Computed values

r2SCAN predicts that tetragonal Ca3BN3 (space group P4/mmm, no. 123) (remark: without LO-TO splitting) has a maximum zone-center phonon frequency (no LO-TO splitting) of 1724 cm⁻¹.